r2SCAN ΔSCF on r2SCAN+rVV10 geometries gives a C atom (bonded to 3 H and N; C-N 1.46 Å; one of 2 alike) of intact adsorbed SiMe2(NMe2)2 on bare, unpassivated (001) surface of the monoclinic polymorph of HfO2 (θ = 0.95 nm⁻²) (remark: its lab check passed, but had no case like this; the surface is metastable, as it has a lower form; a bond of the surface opens) a binding energy Eb of the carbon 1s level with respect to the vacuum level of the surface without adsorbates (calibrated to one measured line) of 291.26 eV.